Simulation summary

amorphous InGaZnO4 quenched at 3 K/ps, In atom (bonded to 5 O at 2.09 to 2.23 Å), quenched sample no. 1, free of defects by r²SCAN (remark: such values missed their lab check, which had only other elements; a learned potential made the glass) -> QCC C_Q for In-115 372 MHz, electric field gradient asymmetry parameter 0.19